DFT results

- orthorhombic Ca3SiO (space group No. 74), Sc dopant on a Ca site (11-fold site), doped with 4.17% scandium: PBEsol (remark: doubtful) total magnetic moment per cell 0.109 μB, largest on-site spin moment 0.034 μB
- hexagonal Sc2MgN (space group No. 194): PBEsol ΔH_f -1.05 eV per atom